Simulation summary

When a 3-atom Nb cluster on α-cristobalite SiO2(101) with 4.9 F per nm² (lowest form found, unreacted with the surface) is calculated with rev-vdW-DF2 (remark: the same calculation in r2SCAN+rVV10 missed its lab check; a much lower form may have been missed; rests on an intact structure that is metastable against reacting with the surface; the program warned about an electronic state; the flat form isn't level), the cluster binding energy per atom with respect to atoms in vacuum (> 0 if bound) is 3.82 eV.